First-principles data

Q: What does r2SCAN give for HfNbV4 (space group F-43m)?
A: The DOS near E_F (about ±0.2 eV) is 1.897 states/eV per atom.

Task: estimate the HSE06 result for Rb2MgSiTe4 (space group I-42m, #121).
Answer: softest optical mode frequency at q = 0 (negative if unstable) 44.83 cm⁻¹

Task: estimate the PBEsol result for LaAgSi (space group I4_1md, #109) ((001) in-plane biaxial strain of -2.4%).
Answer: DOS near E_F (about ±0.2 eV) 0.762 states/eV per atom, elastic strain energy 12.12 meV atom⁻¹ and half-trace of the in-plane stress tensor (compression negative) -3.792 GPa

Task: estimate the SevenNet-0 (machine-learned potential) result for Hg2Zn2TeS3 (space group Cm).
Answer: softest optical mode frequency at q = 0 (negative if unstable) 27.67 cm⁻¹